First-principles data

We ran r2SCAN meta-GGA on double perovskite Ba2O6SbSc and found that its density is 6.42 g/cm³, its energy above competing phases is -139 meV/atom and its cohesive energy is 5.72 eV/atom. As measured, Ba2O6SbSc (tetragonal) has a density of 6.54 g/cm³.
When trigonal As2MgZn2 (P-3m1, trigonal) is calculated with r²SCAN+rVV10, the density is 5.39 g/cm³, the energy above competing phases is -29 meV/atom and the cohesive energy is 2.69 eV/atom.
When monoclinic GeLi2MgS4 (Pc, monoclinic) is calculated with r2SCAN meta-GGA, the density is 2.37 g/cm³, the energy above competing phases is -15 meV/atom and the cohesive energy is 3.78 eV/atom.
We ran r2SCAN meta-GGA on orthorhombic As4Fe3Ni (Pmc2_1, orthorhombic) and found that its density is 7.74 g/cm³, its energy above competing phases is 46 meV/atom, its cohesive energy is 3.89 eV/atom and its states at Fermi level is 0.30 per eV per atom.